Computed values

We ran LAK on r2SCAN geometries on Ta-substituted In2O3 (Ia-3, 3.12% of In atoms replaced, dopant density 9.5×10²⁰ cm⁻³) (neutral dopants periodically arranged on sites of symmetry 2 with 6-fold oxygen coordination, undoped lattice constants from r2SCAN, SOC omitted) (remark: not checked against measurements; another form is close in energy, and other methods may prefer it) and found that its VBM shift upon doping, with host-core alignment is -0.077 eV, its spectral weight retained by the valence band edge is 89 %, its Ta character at the top of the valence band is 0.0 %, its CBM energy of the doped crystal relative to the pristine CBM, after alignment at the host cores is -0.009 eV, its remaining spectral weight at the bottom of the conduction band is 99 % and its CBM weight on Ta is 0.8 %.